Calculated properties

LiMgH3 in R3c; r2SCAN+rVV10; total magnetic moment per atom 0.00 Bohr magnetons per atom
hexagonal EuNi2Ga3 in P6/mmm; r²SCAN; total magnetic moment per atom 0.00 Bohr magnetons per atom
Hf2Co7 in Fmmm; r²SCAN; total magnetic moment per atom 1.08 Bohr magnetons per atom
rhombohedral Ti3VSe6 in R-3; r²SCAN (remark: the magnetic order is undecided); total magnetic moment per atom 0.10 Bohr magnetons per atom